Calculated properties

| crystal | symmetry | case | theory | remark | result | measured |
|---|---|---|---|---|---|---|
| SnGeSb2 | I-42d | (110) facet, 11.5 Å film | r²SCAN | doubtful | electronic density of states near the Fermi level (within about 0.2 eV) 0.439 states/eV per atom | - |
| LaPd2Ge2 | I4/mmm | (100) surface, 8.7 Å film | GGA-PBEsol | - | work function 4.03 eV | - |
| wurtzite InP | - | (10-10) facet, 10.9 Å film | HSE06@PBE | - | electron affinity 4.02 eV | InP (F-43m): electron affinity = 4.5 eV |
| Sr2CaPbO | P4/mmm | - | PBE+D3(BJ) | - | formation energy from the elements -1.55 eV atom⁻¹ | - |
| NbMoN2 | P-6m2 | point defect Mo_Nb^0, 48-atom cell, from the pure elements | r2SCAN+D3(BJ) | - | defect formation energy 1.83 eV | - |
| MnFeNi | I4mm | neutral Mn vacancy, 54-atom cell, from the pure elements | PET-OMat-S (machine-learned potential) | - | defect formation energy 1.38 eV | - |
| K2SeS2 | Cc | - | GGA-PBEsol | - | theoretical max. energy gap near EF 0.969 eV; theoretical occupied-unoccupied gap 0.969 eV | - |
| Hg2STe | R3m | - | GGA-PBEsol | - | formation energy from the elements -0.16 eV atom⁻¹ | - |
| Hf2CSi | Imm2 | point defect O_C, 1 in 8 | SCAN | - | electronic density of states near the Fermi level (within about 0.4 eV) 0.549 states/eV per atom | - |
| GeBiSbTe4 | R3m | - | rVV10 | doubtful: it includes the strain energy of another functional's geometry | formation energy from the elements -0.14 eV atom⁻¹ | - |
| MgZnO2 | R-3m | Ga substituting for Zn, 1 in 8 | DFT-LDA | doubtful: it includes the strain energy of another functional's geometry | ΔE_sub 0.97 eV | - |
| B6N3As2P | P31m | - | GFN1-xTB (tight binding) | - | mean atomic volume 9.5 Å³/atom | - |